Within HSE06 hybrid DFT, an O vacancy with added S near the interface of amorphous HfO2 on amorphous In2O3 (5.4 Å into the amorphous HfO2 from interface 1) (remark: one site in one model; the defect moves or rebonds away from this site; this method missed its lab check) is found to have an isotropic hyperfine coupling constant A_iso of the 33S nucleus with the most spin density, charge state +5 of 21.2 MHz.